Q: What does r²SCAN give for O at a vacancy of Si near Si on Ti's site in Ti5Si3 (pentatitanium trisilicide) [P63/mcm] (in place of one Ti atom on the 4d site) (remark: probably only metastable against splitting into two defects)?
A: The off-site displacement of O relative to the nearest Si site of the defect-free lattice is 1.06 Å.